* SrHgF4 in Cmcm: hybrid DFT (HSE06) D_calc 5.384 g/cm3, average nearest-neighbour interatomic distance 2.344 angstrom, unit-cell edge length a 4.174 angstrom, unit cell dimension b 17.91 angstrom, c lattice constant 6.008 angstrom, average distance from the Hg site to its 6 nearest neighbors 2.314 angstrom
* Ni3Si in Fm-3m, cubic, using the Fe3Si cell parameters: DFT (r2SCAN) DOS within ~0.2 eV of E_F 0.692 states/eV per atom, mean magnitude of the group velocity on the Fermi surface 4.462 10⁵ m/s, elastic stiffness coefficient c11 160.8 GPa, elastic stiffness coefficient c12 181.3 GPa, elastic stiffness coefficient c44 94.72 GPa, maximum local spin moment 0.000 μ_B